Computed values

Q: What does OFR2 give for a neutral niobium monovacancy (VNb) in half-Heusler NbIrGe (24-atom supercell) (remark: doubtful)?
A: The net spin moment of the cell is 0.333 μB and the largest spin moment on one atom is 0.055 μB.

Task: estimate the DFT-r2SCAN result for molybdenum replacing niobium (MoNb) in bismuth niobate [C2/c] (1/4 substitution).
Answer: net spin moment of the cell 1 μB